DFT results

As2 Fe1 O8 Sc1 in I-4m2, #119 was studied in r2SCAN+U, where its volume per atom equals 11.2 Å3/atom.
Within DFT (r2SCAN), LaN in Pmmn is found to have a C11 of 204 GPa, a C12 of 93.2 GPa, a C13 of 59.7 GPa, a C22 of 203 GPa, a C23 of 87.6 GPa and a C33 of 202 GPa.